r2SCAN predicts that B solute at the Σ13 (510)/[001] symmetrical tilt grain boundary of bcc Mo (most stable site, one solute atom per 0.76 nm²) has a shortest B-Mo distance from the solute of 2.32 Å, a Bader charge on the B solute atom of -1.14 e and a site volume of the B solute from Voronoi tessellation of 10.9 Å3.